Simulation summary

Pt(MeCp)Me3 adsorbed on Ge(100)-(2×1), with one Cl on each dimer atom, molecularly adsorbed at 0.78 per nm²
functional: r2SCAN+rVV10
E_def(surface): 0.00 eV
adsorbate distortion energy: 0.01 eV
interaction term of the adsorption energy, with adsorbate and surface in their deformed geometries: -0.51 eV
nonlocal dispersion contribution to the adsorption energy: -0.37 eV

monoclinic zirconia in P2_1/c, pair made of fluorine incorporated on the oxygen sublattice and yttrium incorporated on the zirconium sublattice, charge -1, spin 1/2, on the O site with 3 Zr at a mean 2.09 Å, about C1 symmetry, nucleus: Zr with 6 O at 2.09 to 2.30 Å and 1 F at 2.18 Å, with the most spin
functional: HSE06
remark: hardly checked against measurements for such a metal; much of the isotropic part may be the PAW potential's error; the isotropic part is numerically unsure by about 3 MHz; the orbital term is left out, and may be large; the isotropic part lacks core polarization
isotropic ⁹¹Zr HFCC: 48.5 MHz

a-HfO2 with OH coverage of 6.7 nm⁻², surface Hf atom (bonded to 6 O, and to N of the adsorbate; 3.0 Å below the adsorbate-free surface's top heavy atom) beside the adsorbed product of the step O-Hf(NMe2)3* + H2O → O-Hf(NMe2)2(OH)* + HNMe2 (earlier: Hf(NMe2)4 binds at O-H and loses NMe2 as HNMe2), adsorbed at an areal density of 0.84/nm²
functional: r2SCAN on r2SCAN+rVV10 geometries
remark: one small patch, and a learned potential made the glass; the product may have lower forms
Hf Bader charge (ground state): 2.66 e
Bader charge of Hf with the core hole (hole charge included): 2.79 e

amorphous Si3N4 with NH2 and NH surface densities of 4.3 and 4.3 nm⁻², etch step (*N)2(*NH)Si(OH) + H2O(g) → (*N)(*NH)Si(OH)2 + *NH (H2O breaking the Si-N back bond (to *N), with a neighbouring group of the surface as the proton's relay), site: Si, initial bonds: O 1.64 Å, N 1.71 Å, N 1.79 Å, N 1.86 Å, bond broken: 1.86 Å, cell area: 1.16 nm²
functional: HSE06-D3(BJ)//r2SCAN+rVV10
remark: one patch of a glass that a learned potential made; one site of one small amorphous model; the surface is metastable, as it has a lower form
calculated pre-reaction bandgap of the thin slab with surface states: 4.48 eV
slab HOMO energy vs. vacuum before the reaction step: -5.35 eV
slab LUMO energy vs. vacuum before the reaction step: -0.87 eV

diamond cubic Si in Fd-3m, S on Si's site next to Sb on Si's site, charge 0, spin 1/2, about C3v symmetry, nucleus: S with 3 Si at 2.31 Å, part of the defect, 2.31 Å from the atom with the most spin
functional: DD-PBE0 on HSE06 geometries
remark: the cell is far too small for this state; the isotropic part lacks core polarization
A_iso(³³S): 123 MHz
b(³³S) [A∥ = a + 2b]: 2.26 MHz

polar orthorhombic (Pca21) HfO2 with Sr on 6.25% of the cation sites and compensating vacancies on 3.12% of the O sites, clamped to the polar phase's (111) plane at -2% biaxial strain, in its own lowest orientation, one quasi-random Hf30Sr2O62 cell
functional: r2SCAN
remark: not checked against measurements
shortest lattice parameter of the pseudocubic cell: 5.008 Å
length of the middle pseudocubic axis: 5.090 Å
longest pseudocubic lattice constant: 5.234 Å

gas-phase ligand exchange between IrF6 and Ga(CH3)3 to form Ir(CH3)F5 and Ga(CH3)2F
functional: PBE0-D3(BJ)//ωB97X-D3(BJ)
remark: not checked against measurements; DFT didn't confirm the whole path; strong spin-orbit coupling is left out
H(TS) − H(separated reactants) at 298 K, quartet path, step 2 of 2: -86.0 kJ mol⁻¹

La-doped HfO2/SiO2 on Si(001), Si atom (bonded to 1 H at 1.49 Å and 3 O at 1.62 to 1.64 Å; bonded to the added H; 1.5 Å into the amorphous HfO2 from the SiO2/HfO2 interface nearest the channel's upper face) at an O vacancy with added H (charge +1; at the SiO2/HfO2 interface nearest the channel's upper face) in a stack
functional: r2SCAN ΔSCF on HSE06 geometries
remark: atoms' shifts narrowly missed their lab check; one small model of the interface; includes a wider rearrangement of the stack; atoms move off their sites; a final state kept from drawing electrons into an empty level; the frozen core made Si's shifts 12% too large in test molecules
Si 2p CLS vs. the same atom with the defect absent: -0.10 eV

2H-molybdenum ditelluride, interstitial titanium
functional: G0W0@r2SCAN + r2SCAN+rVV10 relaxation energies
remark: a lower state may be missing; less sure for a partly filled d or f shell; a charge may not be stable; not converged with the cell's size; not checked against measurements
E(1−/0) - E_VBM: 0.92 eV
E(2−/1−) - E_VBM: 1.08 eV

bare Pt(111), Cl atom (in ClH2Si; bonded to Si, and to Pt of the surface) of the adsorbed product of the step SiH2Cl2 → SiH2Cl* + Cl*, coverage 0.94 per nm²
functional: PBEsol ΔSCF on r2SCAN+rVV10 geometries
remark: its lab check passed, but had no case like this; the program warned about the relaxation's electronic state; the product may have lower forms
Cl 2p3/2 binding energy (referenced to the Fermi level, calibrated to one measured line): 198.66 eV

reaction Rh(CH2CHCHCH2)(Cp)* → Rh(CH2CHCCH2)(Cp)* + H* on Rh(111) precovered with 7.6 CO per nm², 1.57 nm² of surface per periodic cell
functional: optB88-vdW//rev-vdW-DF2
remark: the same calculation in rev-vdW-DF2 missed its lab check on clean surfaces' barriers; an adsorbate's ring lies on the surface, and has nearly left its metal
activation barrier relative to the adsorbed reactant: 1.36 eV

zirconium disilicide in Cmcm, diffusion of interstitial fluorine, along [100], the fastest diffusion direction, p(HF) = p(H2) = 1 bar, assuming a dilute solution and no compound formation
functional: r2SCAN + harmonic transition-state theory
remark: not checked against measurements
base-10 logarithm of the permeability in atoms per meter per second at 100 °C: -15.5
base-10 logarithm of the permeability in atoms per meter per second at 400 °C: -0.6
base-10 logarithm of the permeability in atoms per meter per second at 800 °C: 6.4

a free-standing (001) film of 6 cation layers cut from polar orthorhombic (Pca21) Hf0.5Zr0.5O2, polar axis c, Hf and Zr in alternate planes, 1×2 cell, with 2 × (OH⁻ added on the positive face and H⁺ added on the negative face), doped with 1 Ba for Hf and 1 O vacancy per 53 Å² cell, dopants in the middle layers
functional: LDA on r2SCAN+rVV10 geometries
remark: not checked against measurements; includes a rearrangement of a face; sensitive to the arrangement of H; its sign can depend on which middle layer the dopants took
change in E_vac(positive polar face) − E_vac(negative polar face) due to doping: -0.42 eV

pre-reactive complex for gas-phase ligand exchange between TaH2F3 and AlH3 to form TaH3F2 and AlH2F, singlet state
functional: ωB97M-V//ωB97X-D3(BJ)
remark: not checked against measurements
enthalpy relative to the separated reactants at 298 K: -132.3 kJ mol⁻¹

the sublimation Al2(C8H15N2)2(Et)4(s) → Al2(C8H15N2)2(Et)4(g) (C8H15N2 has SMILES CCC(C)N=C1CCC[N-]1), molecular crystal, space group P21/c, 2 formula units per primitive cell
functional: PBE0-D4//rev-vdW-DF2
remark: the same calculation in rev-vdW-DF2 missed its lab check on differences between like compounds
Δ_subH at 298 K: 131.0 kJ mol⁻¹

HF-dosed fluorinated α-Al2O3(0001), 15.3 bridging F/nm² before dosing and 2.9 HF/nm² adsorbed, reaction HF(g) → HF(surface, split or whole), simulation cell with a 1.37 nm² cross-section parallel to the surface
functional: RPBE//r2SCAN+rVV10
remark: not checked against measurements; a rebuilt layer, which a real surface needn't reach
average reaction energy from zero to this coverage: -0.50 eV
mean reaction energy between 1.5 nm⁻² and this coverage: -0.64 eV